| compound | symmetry | case | theory | remark | result |
|---|---|---|---|---|---|
| α-quartz SiO2 | P3221 | S on O's site next to Zr on Si's site, charge -1, spin 1/2, about C1 symmetry, nucleus: S with 1 Si at 2.02 Å and 1 Zr at 2.47 Å, part of the defect, 2.47 Å from the atom with the most spin | r2SCAN on HSE06 geometries | - | quadrupole coupling eQVzz/h of ³³S -15.5 MHz; net spin on the atom (in its Voronoi cell) 0.058 electrons |
| wurtzite gallium nitride | - | defect pair of a substitutional S impurity at the N site and a substitutional Fe impurity at the Ga site, charge 0, spin 2, about Cs symmetry, nucleus: S with 3 Ga at 2.23 to 2.24 Å and 1 Fe at 2.29 Å, part of the defect, 2.29 Å from the atom with the most spin | PBEsol on HSE06 geometries | - | quadrupole coupling eQVzz/h of ³³S 4.81 MHz; net spin on the atom (in its Voronoi cell) 0.080 electrons |
| wurtzite aluminum nitride | - | defect pair of a substitutional S impurity at the N site and a substitutional Be impurity at the Al site, charge +1, spin 1/2, about Cs symmetry, nucleus: S with 1 Be at 2.04 Å and 3 Al at 2.21 to 2.30 Å, part of the defect, 3.11 Å from the atom with the most spin | PBEsol on HSE06 geometries | - | quadrupole coupling eQVzz/h of ³³S -3.17 MHz; net spin on the atom (in its Voronoi cell) 0.044 electrons |
| β-Ga2O3 | C2/m | Mg on Ga's site next to S on O's site, charge 0, spin 1/2, on the O site with 3 Ga at a mean 1.91 Å and the Ga site with 6 O at a mean 2.00 Å, about C1 symmetry, nucleus: S with 2 Ga at 2.21 to 2.33 Å, 1 O at 2.49 Å and 1 Mg at 2.55 Å, part of the defect and with the most spin | PBEsol on HSE06 geometries | this charge is never the stable one | quadrupole coupling eQVzz/h of ³³S -25.3 MHz; net spin on the atom (in its Voronoi cell) 0.525 electrons |
| monoclinic hafnium oxide | - | defect pair of a substitutional Sn impurity at the Hf site and a substitutional S impurity at the O site, charge -1, spin 1/2, on the O site with 3 Hf at a mean 2.08 Å, about C1 symmetry, nucleus: S with 1 Sn at 2.38 Å, 3 Hf at 2.39 to 3.06 Å and 1 O at 2.69 Å, part of the defect, 2.38 Å from the atom with the most spin | hybrid DFT (HSE06) | this charge is never the stable one | quadrupole coupling eQVzz/h of ³³S -8.25 MHz; field-gradient asymmetry η 0.89; net spin on the atom (in its Voronoi cell) 0.151 electrons; net s spin on the atom (in its PAW sphere) 0.010 electrons; net p spin on the atom (in its PAW sphere) 0.091 electrons; net d spin on the atom (in its PAW sphere) 0.007 electrons |
| 4H-SiC | P63mc | S on C's site next to Ti on Si's site, 4H polytype, charge +1, spin 1/2, on the quasi-cubic site of C and the quasi-cubic site of Si, about Cs symmetry, nucleus: S with 3 Si at 2.17 to 2.19 Å and 1 Ti at 2.39 Å, part of the defect, 2.39 Å from the atom with the most spin | DD-PBE0 on HSE06 geometries | not fully relaxed | quadrupole coupling eQVzz/h of ³³S 8.11 MHz; net spin on the atom (in its Voronoi cell) 0.033 electrons |
| carbon | #227 | substitutional S, charge +1, spin 1/2, about C3v symmetry, nucleus: S with 4 C at 1.69 to 1.82 Å, part of the defect and with the most spin | DD-PBE0 on HSE06 geometries | - | quadrupole coupling eQVzz/h of ³³S 18.3 MHz; net spin on the atom (in its Voronoi cell) 0.365 electrons |
| monoclinic ZrO2 | P21/c | S on O's site, charge +1, spin 1/2, on the O site with 3 Zr at a mean 2.09 Å, about C1 symmetry, nucleus: S with 2 O at 2.34 to 2.60 Å and 4 Zr at 2.45 to 2.94 Å, part of the defect and with the most spin | hybrid DFT (HSE06) | this charge is never the stable one | quadrupole coupling eQVzz/h of ³³S -32.1 MHz; field-gradient asymmetry η 0.17; net spin on the atom (in its Voronoi cell) 0.549 electrons; net s spin on the atom (in its PAW sphere) 0.014 electrons; net p spin on the atom (in its PAW sphere) 0.361 electrons; net d spin on the atom (in its PAW sphere) 0.004 electrons |